## mixed H/I-terminated Si(110), made from the one-H-per-top-Si-atom surface by replacing 2.4 H per nm² with I, removal of one surface atom as SiI2(g), cell area 1.25 nm²
rev-vdW-DF2//r²SCAN+rVV10 results
remark: not checked against measurements; an upper bound
removal energy (at the easiest site found, with any ligands taken from the surface): 5.10 eV